DFT results

CH$_3$CHO* → CH$_3$CO* + H* on Ir(111) was studied in rev-vdW-DF2 (remark: the saddle is mainly another motion than the bond's breaking), where its TS C···H distance (bond cleavage) equals 1.16 Å, its rigid-slab imaginary frequency at the first-order saddle point, given as a positive number equals 59 cm-1, its Q$_{ads}$^TS (Bader, net) equals -0.35 e and its ZPE(TS) − ZPE(reactant state) equals -0.05 eV.